Calculated properties

[r2SCAN+U] LiCr2TiO6 (P1): site moments (Ti) = 0.05 μB
[r2SCAN+U+rVV10] K6FeCl8 (Immm): site moments (Fe) = 3.66 μB
[r2SCAN+rVV10] Ba4AsP2 (I-42d): site moments (As) = 0.18 μB, site moments (P) = 0.16 μB
[r²SCAN] Co3RhPt12 (P4/mmm): site moments (Rh) = 0.83 μB
[r²SCAN] La2Y4Sn3O2 (I4/mmm): site moments (La) = 0.09 μB, site moments (Y) = 0.03 μB
[r2SCAN+U+rVV10] PbVI4 (C2/m): site moments (V) = 2.72 μB
[r2SCAN+rVV10] LiAlCr4Te8 (F-43m): site moments (Cr) = 3.14 μB
[r2SCAN+U] Mn3Cr(PO4)6 (R3): site moments (Cr) = 0.70 μB
[r²SCAN] ScNi9Zn2 (P4/mmm): site moments (Sc) = -0.09 μB
[r²SCAN] CrNiRuAl (F-43m): site moments (Cr) = 2.38 μB, site moments (Ni) = 0.70 μB, site moments (Ru) = -0.06 μB, site moments (Al) = -0.04 μB
[r²SCAN] SrZn2F7 (Cmmm): site moments (Zn) = 0.15 μB
[r2SCAN+rVV10] HgPaCl4 (Imma): site moments (Pa) = 0.91 μB
[r²SCAN] Fe2NiPt3 (P4/mmm): site moments (Fe) = 3.28 μB, site moments (Ni) = 0.96 μB
[r2SCAN+U] Na3LiNp2O6 (C2/m): site moments (Np) = 2.62 μB
[r²SCAN] Eu2Si2O7 (Pnma): site moments (Eu) = 5.94 μB
[r²SCAN] UPuFeIr (F-43m): site moments (U) = 1.15 μB, site moments (Pu) = 4.62 μB, site moments (Fe) = -2.91 μB, site moments (Ir) = -0.32 μB